{"compound": "MgZn3Sn2O8", "space_group": "C2/m", "system": "V_{Sn}⁰, 28-atom host supercell", "method": "HSEsol", "calculated width of the largest electronic gap close to EF [eV]": 1.018, "calculated ε(lowest unoccupied) − ε(highest occupied) [eV]": 0.000, "net spin magnetisation per cell [μ_B]": 4, "highest spin moment of any atom [μ_B]": 0.820}
{"compound": "MnBi2GeS6", "space_group": "R3", "system": "Mn_{Bi}⁰ (site 2 of 2), 30-atom host supercell", "method": "HISS", "remark": "not the ground state; doubtful: the cells may differ in a second way, such as a distortion that only some of them made, so their differences needn't come from the stated change", "calculated width of the largest electronic gap close to EF [eV]": 0.704, "calculated ε(lowest unoccupied) − ε(highest occupied) [eV]": 0.212, "net spin magnetisation per cell [μ_B]": 19, "highest spin moment of any atom [μ_B]": 4.575}
{"compound": "Zn8SSe7", "space_group": "Cm", "system": "V_{Se}⁰ (site 5 of 5), 32-site supercell, all Δμ = 0 relative to the elemental phases", "method": "vdW-DF2", "remark": "doubtful: it includes the strain energy of another functional's geometry", "formation enthalpy [eV]": 2.22}
{"compound": "HgZnSe2", "space_group": "P-4m2", "system": "V_{Se}⁰, 32-atom host supercell", "method": "EV93", "calculated width of the largest electronic gap close to EF [eV]": 1.270, "calculated ε(lowest unoccupied) − ε(highest occupied) [eV]": 1.270}
{"compound": "CoPt6Ni5", "space_group": "Cmmm", "system": "(010) slab, thickness t = 17.1 Å", "method": "DFT (r2SCAN)", "γ_surf [J/m²]": 2.28}
{"compound": "Cd4HgZnTe6", "space_group": "Cm", "system": "Zn_{Cd}⁰ (site 2 of 4), 36-atom host supercell", "method": "hybrid DFT (HSE06)", "mean outward relaxation of the nearest neighbours around the defect [Å]": -0.135, "maximum displacement of a host atom from its unrelaxed position [Å]": 0.139}
{"compound": "Mo3Pt2Cu3", "space_group": "P-4m2", "system": "V_{Cu}⁰ (next to 4 Cu, 4 Mo and 4 Pt), 32-site supercell, all Δμ = 0 relative to the elemental phases", "method": "hybrid DFT (HSE06)", "remark": "doubtful: it includes the strain energy of another functional's geometry", "formation enthalpy [eV]": 1.49}
{"compound": "YAlO3", "space_group": "Pnma", "system": "Ti substituting for Al, 1 in 8", "method": "DFT (r2SCAN)", "net spin magnetisation per cell [μ_B]": 1, "highest spin moment of any atom [μ_B]": 0.692}
{"compound": "Ba4SbTe2Br", "space_group": "I4/mmm", "system": "(100) slab, thickness t = 10.3 Å", "method": "DFT (LDA)", "ionisation energy [eV]": 3.48}
{"compound": "AgBrCl", "system": "V_{Ag}⁰ in a sheet, 36-atom host supercell", "method": "hybrid DFT (HSE06)", "remark": "doubtful: the run may have ended in a false, metastable or unconverged electronic or spin state", "vacuum work function [eV]": 6.97}
{"compound": "Ti4SnC2P", "space_group": "P-6m2", "method": "DFT (PBEsol)", "ΔHf [eV atom⁻¹]": -0.98}
{"compound": "MgCd3STe3", "space_group": "R3m", "method": "PET-OMat-S (machine-learned potential)", "ΔHf [eV atom⁻¹]": -0.58}
{"compound": "Ti5NbC3N3", "space_group": "P3m1", "method": "HISS", "D(E) averaged from about 0.4 eV below to about 0.4 eV above EF [states/eV per atom]": 0.266}
{"compound": "Rh3Co4", "space_group": "R-3m", "system": "(11-20) slab, thickness t = 5.2 Å", "method": "DFT (LDA)", "remark": "doubtful: it includes the strain energy of another functional's geometry", "γ_surf [J/m²]": 3.10}
{"compound": "Zn6S5Se", "space_group": "P31m", "system": "V_{Zn}⁰ (site 2 of 3), 36-site supercell, all Δμ = 0 relative to the elemental phases", "method": "PBEsol+D3", "remark": "doubtful: it includes the strain energy of another functional's geometry", "formation enthalpy [eV]": 4.04}
{"compound": "MgCdZn4S6", "space_group": "Cm", "method": "DFT (PBEsol)", "directionally averaged hole effective mass (harmonic mean) [mₑ]": 0.465, "Hill shear modulus [GPa]": 26.74, "Young's modulus (Voigt–Reuss–Hill average) [GPa]": 71.35, "highest zone-center phonon frequency of the computed cell [1/cm]": 345.1, "mixing energy relative to MgZn2S3 and CdZn2S3 in the Cmc21 structure [meV per atom]": 0.330, "ν (Hill average)": 0.334}
{"compound": "PdAg", "space_group": "P-6m2", "system": "N_{i}⁰, 36-atom host supercell", "method": "DFT (r2SCAN)", "D(E) averaged from about 0.4 eV below to about 0.4 eV above EF [states/eV per atom]": 0.422}
{"compound": "Ti8Zn", "space_group": "I4/mmm", "system": "(001) surface, 7.8 Å film", "method": "DFT (r2SCAN)", "γ_surf [J/m²]": 1.81}
{"compound": "ZnP2", "space_group": "Pna2_1", "method": "DFT (r2SCAN)", "length of lattice vector a [Å]": 9.219, "b-axis lattice constant [Å]": 5.102, "c [Å]": 5.000, "crystal density [g/cm3]": 3.596, "average nearest-neighbor distance [Å]": 2.229, "P–neighbour distance averaged over the 4 closest atoms [Å]": 2.282, "experiment": "ZnP2 (phase not stated): density = 3.51 g/cm³"}
{"compound": "MgSiPAs", "space_group": "Cc", "system": "(010) slab, thickness t = 4.1 Å", "method": "SCAN", "conduction band minimum below the vacuum level [eV]": 4.20}
{"compound": "HfCoSi2", "space_group": "Cmcm", "system": "(100) slab, thickness t = 9.3 Å", "method": "hybrid DFT (HSE06)", "calculated bandgap [eV]": 0.00}
{"compound": "YPdBi2", "space_group": "P4/nmm", "system": "(100) slab, thickness t = 4.6 Å", "method": "vdW-DF3-opt2", "remark": "doubtful: it includes the strain energy of another functional's geometry", "γ_surf [J/m²]": 0.81}
{"compound": "POF", "space_group": "P21", "system": "As substituting for P, 1 in 12", "method": "HSE06+D3(BJ)", "calculated width of the largest electronic gap close to EF [eV]": 5.140, "calculated ε(lowest unoccupied) − ε(highest occupied) [eV]": 5.140}
{"compound": "hexagonal C40 TiSi2", "method": "PBEsol+DMFT", "maximum long-time d-shell magnetic moment in the paramagnetic phase [μ_B]": 0.073, "maximum short-time (τ = 0) d-shell moment [μ_B]": 1.637}
{"compound": "NbMnAs", "space_group": "P-62m", "system": "(10-10) slab, thickness t = 5.6 Å", "method": "hybrid DFT (HSE06)", "remark": "not the ground state", "calculated bandgap [eV]": 0.00}
{"compound": "WCo3", "space_group": "I4/mmm", "system": "(100) slab, thickness t = 8.9 Å", "method": "optPBE-vdW", "vacuum work function [eV]": 4.98}
{"compound": "Ca4LaY3Te7S", "space_group": "Cm", "system": "pair in the far arrangement", "method": "mBEEF", "D(E) averaged from about 0.4 eV below to about 0.4 eV above EF [states/eV per atom]": 0.436}
{"compound": "Sr3ScRhO6", "space_group": "R-3c", "system": "La_{Sr}, 1 out of 12", "method": "DFT (r2SCAN)", "length of lattice vector a [Å]": 9.676, "c [Å]": 11.10, "average bond length at the dopant site (8 nearest neighbors) [Å]": 2.569, "relative change in mean atomic volume [%]": 0.445}
{"compound": "CaPd4Ga2Al", "space_group": "R-3m", "system": "(10-10) slab, thickness t = 6.2 Å", "method": "HSEsol", "vacuum work function [eV]": 3.92}
{"compound": "Ca4Ag2InGa", "space_group": "R-3m", "system": "(11-20) slab, thickness t = 10.4 Å", "method": "DFT (r2SCAN)", "calculated bandgap [eV]": 0.00}
{"compound": "Mg4VO5", "space_group": "I4/m", "system": "(001) surface, 4.2 Å film", "method": "DFT (r2SCAN)", "remark": "not the ground state", "net spin moment [Bohr magnetons per atom]": 0.30}
{"compound": "Mg2C3", "space_group": "C2/m", "system": "(010) surface, 14.0 Å film", "method": "hybrid DFT (HSE06)", "average nearest-neighbor distance [Å]": 1.684, "slab thickness between the outermost nuclei [Å]": 11.83, "minimum distance between any two atoms [Å]": 1.318}